Calculated properties

| Compound | Symmetry | Functional | Remark | E_mix (ref. Bi2TeO6 and Bi2SO6, both Ccce) [meV atom⁻¹] |
|---|---|---|---|---|
| Bi4TeSO12 | C222, #21 | PBEsol+D3(BJ) | doubtful: it includes the strain energy of another functional's geometry | 25.11 |